Simulation summary

| Formula | Space group | Case | Functional | Result |
|---|---|---|---|---|
| Y2PdAg | Fm-3m | - | HSE12 | D(E) averaged from about 0.4 eV below to about 0.4 eV above E_F 0.526 states/eV per atom |
| Al2ZnHf | P4/mmm | - | SCAN+rVV10 | D(E) averaged from about 0.4 eV below to about 0.4 eV above E_F 0.254 states/eV per atom |
| Al9PtMoW | P312 | Zn replacing Al (Zn(Al)) (site 4 of 4), substitution level 1/27 | r2SCAN | D(E) averaged from about 0.4 eV below to about 0.4 eV above E_F 0.422 states/eV per atom |
| full-Heusler Co2MnSi | - | Cd replacing Mn (Cd(Mn)), 25% Cd doping | r²SCAN-L | D(E) averaged from about 0.4 eV below to about 0.4 eV above E_F 0.373 states/eV per atom; spin polarization near E_F 67.89 %; total spin moment per cell 15 Bohr magnetons; maximum local spin moment 2.878 Bohr magnetons |